formula & symmetry & system & theory & remark & surface energy [J/m2] \\
\hline
ordered CdSe0.25S0.75 & Pmn21 & (210) surface & r²SCAN+rVV10 & - & 0.5 \\
As7 In8 N1 S32 & P-4 & (110) surface & r²SCAN+rVV10 & may be polar & 0.5 \\
Ge2 Ir1 & I41/acd & (116) surface & r²SCAN & - & 1.1 \\
F4 Li2 Zn1 & R-3 & (0001) surface & r²SCAN & - & 0.5 \\